DFT results

## LaIrSbO6 in P312, -3% biaxial strain in the (0001) plane
vdW-DF2 results
electronic DOS in a window of about ±0.2 eV centered on the Fermi energy: 0.574 states/eV per atom
spin polarization around the Fermi energy: -83.36 %
highest spin magnetic moment among all atomic sites: 0.589 μB